Simulation summary

## the reaction Ru(tmm)(CO)3* → Ru(tmm)(CO)2* + CO* on Al-terminated RuAl(100) precovered with 1.9 tmm per nm², 1.61 nm² cell, tmm: trimethylenemethane
harmonic transition-state theory on RPBE//rev-vdW-DF2 results
remark: may be too fast, as any rise to the separated fragments isn't counted
decadic logarithm of the reactive sticking coefficient at 300 °C in the absence of blocking by the layer: -14.3

## the reaction N2H4* → NH2NH* + H* on Ir(211) precovered with 1.6 (Cp) per nm², 1.82 nm² cell
harmonic transition-state theory on rev-vdW-DF2 results
remark: this method missed its lab check on clean surfaces' barriers; any barrier to entering the layer is left out
decadic logarithm of the reactive sticking coefficient at 300 °C in the absence of blocking by the layer: 0.0

## the reaction CH3CH2I* → CH3CHI* + H* on Mo(110) precovered with 10.7 CO per nm², 1.12 nm² cell
harmonic transition-state theory on RPBE//rev-vdW-DF2 results
decadic logarithm of the reactive sticking coefficient at 300 °C in the absence of blocking by the layer: -34.8

## reaction Sc(Me-amd)Cp2* → Sc(CH3NC(CH3)NCH2)Cp2* + H* on Al/Sc-terminated Al3Sc(111) precovered with 2.5 CH3CH(CH2)CH3 per nm², 2.03 nm² cell, Me-amd: N,N'-dimethylacetamidinate
harmonic transition-state theory on optB88-vdW//rev-vdW-DF2 results
remark: the same calculation in rev-vdW-DF2 missed its lab check on clean surfaces' barriers; any barrier to entering the layer is left out; may be too fast, as any rise to the separated fragments isn't counted
decadic logarithm of the reactive sticking coefficient at 300 °C in the absence of blocking by the layer: -3.2